DFT results

Task: estimate the isotropic Eliashberg theory in PBEsol result for Pd₂CuH₂ (space group I4/mmm).
Answer: superconducting temperature by isotropic Eliashberg theory 0.6 K

Q: What does isotropic Eliashberg theory in PBEsol give for La₂CCl (space group R3̄m)?
A: The superconducting temperature by isotropic Eliashberg theory is 0.3 K.

Q: What does isotropic Eliashberg theory in PBEsol give for Ba₂MgSi (space group P4/nmm)?
A: The superconducting temperature by isotropic Eliashberg theory is 0.0 K.

Task: estimate the isotropic Eliashberg theory in r²SCAN result for ScZn₂Ge (space group P4/mmm).
Answer: superconducting temperature by isotropic Eliashberg theory 0.0 K

Task: estimate the isotropic Eliashberg theory in PBEsol result for KYPd₂P₂ (space group P6₃/mmc).
Answer: superconducting temperature by isotropic Eliashberg theory 4.1 K

Task: estimate the isotropic Eliashberg theory in PBEsol result for AcSiH (space group Cmcm).
Answer: superconducting temperature by isotropic Eliashberg theory 0.0 K

Task: estimate the isotropic Eliashberg theory in PBEsol result for LiScSi (space group P4/nmm).
Answer: superconducting temperature by isotropic Eliashberg theory 0.0 K

Task: estimate the isotropic Eliashberg theory in PBEsol result for Ag₂Hg (space group Immm).
Answer: superconducting temperature by isotropic Eliashberg theory 0.0 K

Q: What does isotropic Eliashberg theory in PBEsol give for KTl₂ (space group Imma)?
A: The superconducting temperature by isotropic Eliashberg theory is 2.9 K.

Q: What does isotropic Eliashberg theory in PBEsol give for TiP-type ZrP?
A: The superconducting temperature by isotropic Eliashberg theory is 0.0 K.

Task: estimate the isotropic Eliashberg theory in PBEsol result for PdAuSb₂ (space group P3̄m1).
Answer: superconducting temperature by isotropic Eliashberg theory 0.8 K

Q: What does isotropic Eliashberg theory in PBEsol give for BaAg₂ (space group P6/mmm)?
A: The superconducting temperature by isotropic Eliashberg theory is 0.0 K.